Computed values

r2SCAN+rVV10 gives Ca₃AlN₃ (P2₁/c, #14) a bulk modulus of 105 GPa. r²SCAN gives Cu4Te3Se (Pmm2) a bulk modulus of 19 GPa.